Computed values

crystal	symmetry	theory	theoretical E_gap [eV]
tetragonal PbTiO3	P4mm	HSEsol	2.84
BaNiSTe	Pmm2, no. 25	PBEsol	0.00